CaF2(111) slab, reaction Ca* + 2 F* + Sn(acac)2(g) → Ca vacancy + CaF(acac)(g) + SnF(acac)(g) at a top Ca atom (originally bonded to 7 F), 1.52 nm² surface cell by r2SCAN+rVV10 (remark: this method missed its lab check on which materials etch) -> ΔE_overall per atom removed 5.72 eV
cobalt disilicide, {100}-microfaceted close-packed step (A step) on the (111) surface, fluorite-type, stepped (113) surface, no reconstruction, full Si-Co-Si terrace termination, terrace width = 5.4 Å, step height = 1 layer, minimum-energy edge (PBEsol, mid-range μ), CN_min = 5 (Si), Si excess = 1 per period vs bulk + terraces, values for Si with CN = 5 (r_cut = 2.76 Å) by GGA-PBEsol -> z − z_bulk (z along the outward normal of the vicinal surface) -0.17 Å, average bond length change relative to bulk -3.5 %
substrate-free HfO2 film 6 cation layers thick, cut parallel to the (001) plane of the tetragonal P42/nmc crystal, hkl for a 3.6 × 3.6 × 5.2 Å cell, 2 O_ads (peroxo) per 25 Å² cell per side by r2SCAN+rVV10 (remark: not checked against measurements; it may have no barrier to the lower form; only metastable) -> interplanar spacing of cation planes 1 and 2, indexed from the surface with the higher vacuum energy level 2.628 Å, interplanar spacing of cation planes 2 and 3, indexed from the surface with the higher vacuum energy level 2.602 Å, interplanar spacing of cation planes 3 and 4, indexed from the surface with the higher vacuum energy level 2.586 Å, interplanar spacing of cation planes 4 and 5, indexed from the surface with the higher vacuum energy level 2.584 Å, interplanar spacing of cation planes 5 and 6, indexed from the surface with the higher vacuum energy level 2.573 Å
AlN(10-10) with 1 ML NH2 atop surface Al and 1 ML H atop surface N (one per site), band of the wag of NH2 bonded to Al and Hf (mixed with the twist of NH2 bonded to Al and Hf; one mode per cell) at the reacting site after the step N-H* + Hf(NMe2)4 → N-Hf(NMe2)3* + HNMe2, cell area 0.9 nm² by rev-vdW-DF2 (remark: the product may have lower forms) -> harmonic frequency 824 cm-1